CdI2-type I2V (space group P-3m1) was studied in PBEsol+DMFT, where its largest lasting moment of a d shell in the paramagnet equals 3.023 μB and its largest instantaneous moment of a d shell equals 3.115 μB.